Computed values

r²SCAN predicts that Ni2La2GeSi (10-10) in P-6m2 (terminated by 2 La, with NiSi beneath) has a work function of 2.45 eV.
RPA+ on HSE06's orbitals predicts that Ni_{i} diffusion in ordered zincblende GaInAs2 (neutral charge state) (remark: The program warned of gap_may_close) has a migration barrier (in all three dimensions) of 0.51 eV.
r2SCAN with HSE06 band edges predicts that N on O's site in HfAs2O7 in P21/c (site 4e at 0.46 0.07 0.36, in the growth that favours it most) (remark: further charges may be stable) has a formation energy with Fermi level at valence band top (charge +2) of 0.47 eV, a formation energy with Fermi level at valence band top (charge +1) of 2.44 eV, a formation energy with Fermi level at valence band top (charge 0) of 4.34 eV and a formation energy with Fermi level at valence band top (charge -1) of 7.42 eV.
r2SCAN with HSE06 band edges predicts that substitutional N on the O site (N_{O}) in aluminum vanadate in P-1 (Wyckoff position 2i (0.16, 0.37, 0.67), at the chemical potential limit that most favours the defect) (remark: further charges may be stable) has a formation energy with Fermi level at valence band top (charge +3) of 2.23 eV, a formation energy with Fermi level at valence band top (charge +2) of 1.88 eV, a formation energy with Fermi level at valence band top (charge +1) of 3.04 eV, a formation energy with Fermi level at valence band top (charge 0) of 4.04 eV and a formation energy with Fermi level at valence band top (charge -1) of 6.35 eV.
r2SCAN+rVV10 gives Sn2ZnMgAs4 (101) in I-4 (terminated by half a plane of As, with Mg beneath, from the bulk band edges) an electron affinity of 3.90 eV.
HSE gives Cl on S's site in 3R beta-CuSCN in R3m a transition level above valence band (0/-1) of 0.69 eV and a transition level below conduction band (0/-1) of 2.73 eV.
r²SCAN gives PdEuKO3 (001) in C2/m (K-terminated, with O beneath) a moment within spheres of topmost atoms (Eu) of 6.06 μB.
HSE predicts that CaBaO2 (101) in Pnma (Ba-terminated, with O and Ba beneath, from the bulk band edges) has an electron affinity of -1.16 eV.
HSE predicts that NbTeSeI2 in C2/m has a theoretical layer band gap of 1.91 eV.
HSE predicts that the Mg–Mg complex (MgAl–MgAl) in sapphire (alumina) (remark: another spin is within 0.1 eV) has a net spin moment (charge +1) of 3 μB.
r2SCAN+U gives fluorite-type cobalt(II) fluoride (110) (CoF2-terminated, with CoF2 beneath) an outer atoms move out from slab middle (F) of 0.03 Å and an outer atoms move out from slab middle (Co) of -0.17 Å.
r²SCAN predicts that the (010) surface of Ba2TaN3 in C2/c (ending in 2 Ba over 2 N, 2 Ba and 2 N, from the bulk band edges) has an electron affinity of -0.06 eV.